First-principles data

Compound & Space group & System & Theory & Remark & Result \\
\hline
RuSi & Pm-3m & unsupported (110) film with a thickness of 0.62 nm, made, number of atomic layers: 3, T: 300 K, transport axis: [001] & PBEsol on rescaled r2SCAN geometries & not checked against measurements & G_ball/W 8.17 G₀/nm; ballistic Landauer conductance per cross-sectional area G/A 1.03 ×10¹⁵ S/m²; ballistic conductance per unit area normalised by its bulk value 2.26; bulk-normalized conductivity (CRTA, same τ as bulk) 1.23 \\
polar orthorhombic (Pca21) Hf0.5Zr0.5O2 with La on 12.5% of the cation sites and W on 6.25% of the cation sites & - & stress-free, one quasi-random Hf13Zr13La4W2O64 cell, single domain, axis 1 the long one and 3 along the polarization as counted from fluorite & r2SCAN & not checked against measurements & stiffness coefficient C44 66 GPa; stiffness coefficient C55 45 GPa; stiffness coefficient C66 89 GPa \\
decomposition of adsorbed Zn(C2H5)Cl to adsorbed ZnCl and adsorbed C2H5 on the Mo(110) surface & - & - & rev-vdW-DF2 & this method missed its lab check; only an estimate, as no saddle converged; a reactant or product has no intact minimum & apparent activation energy relative to the gas-phase reactant -0.35 eV \\
SiH2N(CH3)2 adsorbed on Si-terminated tetragonal WSi2(112) & - & - & rev-vdW-DF2 & this method missed its lab check & formation energy ΔEf with respect to gaseous CH4, NH3, SiH4 and H2 -0.20 eV \\
TiF4 over Ir(111) partly covered by a (2×2) O adlayer of one-quarter monolayer in fcc threefold hollows & - & associative (non-dissociative) adsorption at 0.98 nm⁻² & rev-vdW-DF2 & partly dissociated, with a bond stretched by over 18%; a bond of the surface opens & shortest Ti-O bond length between adsorbate and surface 1.78 Å \\
H-covered Si0.5Ge0.5(001)-2×1, strained to the lattice of Si (−2.0%) & - & reaction H* + H* → H2(g) (recombinative desorption) at neighbouring atoms of two dimers in one row (Si-H and Si-H), 2.36 nm² cell & r2SCAN+rVV10 & this method missed its lab check on barriers; one random arrangement of the alloy & E_act 2.37 eV; reverse reaction barrier relative to the adsorbed product state 0.04 eV; overall activation energy, largest rise from any state to a later one, with desorption included 2.37 eV \\
dissociation of adsorbed SiF3CH3 into adsorbed CH3 and SiF3 on the Si-terminated TaSi2(10-12) surface & - & - & RPBE//rev-vdW-DF2 & - & energy barrier for the surface reaction from the adsorbed initial state 2.14 eV; apparent activation energy relative to the gas-phase reactant 2.22 eV \\
copper interstitial in amorphous Zn2SiO4 & - & ensemble mean over amorphous models, lowest-energy site in each & r2SCAN+rVV10 on r2SCAN geometries & not checked against measurements; a learned potential made the glass & (+2/+1) defect level above the top of the valence band 1.14 eV \\